## Mo$_{4}$IrRhCu$_{2}$ (#123), biaxial ε$_{∥}$ = -1.5%, (001) plane
PBEsol results
density of states within about 0.2 eV of the Fermi level: 1.058 states/eV per atom
energy relative to the unstrained cell: 7.521 meV/atom
mean in-plane stress, positive in tension: -6.292 GPa

## TlYbF3 (Pm-3m), on the lattice of CsYbF3
HSE06 results
onset of strong absorption (10 per μm): 5.868 eV
reflectance at 589 nm: 6.616 %
refractive index at 589 nm: 1.692
extinction coefficient at 589 nm: 0.000
refractive index at 193 nm: 2.226
extinction coefficient at 193 nm: 0.336

## C$_{20}$H$_{8}$N$_{2}$S$_{4}$ (#4), P = 3 GPa
rVV10 results
lowest optical phonon at the zone centre (negative if imaginary): 16.55 cm⁻¹

## CuCrCl3Br (P1)
r2SCANh results
remark: not the ground state
calculated band gap: 1.43 eV

## Fe$_{3}$Co$_{3}$PdNi$_{5}$ (#25), P = 16 GPa
r2SCAN results
net magnetic moment: 1.45 μB/atom

## Ru$_{3}$CoAgAl$_{4}$ (#42), biaxial ε$_{∥}$ = +1.2%, (001) plane
SevenNet-l3i5 (machine-learned potential) results
volume: 14.3 Å³/atom

## In$_{2}$Al$_{2}$SeS$_{3}$ (#12)
PBEsol results
formation energy: -0.73 eV/atom

## CuAgBiF8 (Cm), -1.5% uniaxial strain along [100]
HSE06 results
net magnetic moment: 0.09 μB/atom

## LaPd$_{4}$Zn (#187)
GAM results
volume: 19.6 Å³/atom

## NbS (#194), wurtzite-type initial configuration
HSEsol results
mean Fermi velocity: 5.306 10⁵ m/s

## Sr$_{3}$CuTiO$_{6}$ (#15)
PET-OMat-S (machine-learned potential) results
remark: without LO-TO splitting
highest zone-center phonon frequency: 622 cm-1

## InGeS$_{3}$ (#162)
PBEsol+D3(BJ) results
mean electron effective mass: 0.16 m_e